DFT results

r²SCAN+rVV10 run on H2O adsorbed on bare Ge(100), with buckled dimers (p(2×2)), coverage 0.78 per nm², intact finished: shortest adsorbate–surface O–Ge distance = 2.21 Å, largest O-H bond length change upon adsorption = 0.013 Å